Calculated properties

r2SCAN molecular dynamics run on (-111) facet of monoclinic ZrO2, bare before replacement of O by 2 Cl at 0.8 nm⁻², recoil ejection of Cl from the surface, kick along the outward normal to the Cl atom, which has 2 Cl-Zr bonds to the surface and lies 0.16 Å below the highest atom, 1.33 nm² cell at 0 K, one trajectory after a recoil of 6.208 eV finished: strongest attractive force pulling the chlorine atom back towards the surface = 2.05 eV/Å, Cl rise at F_max = 0.79 Å, ejection angle from the surface normal as the Cl clears the surface = 11 °, lateral KE of the ejected Cl as it comes clear = 0.07 eV, kinetic energy Ek of the slab as the chlorine atom comes free of the surface = 0.15 eV, max. displacement in the slab as the Cl gets clear = 0.28 Å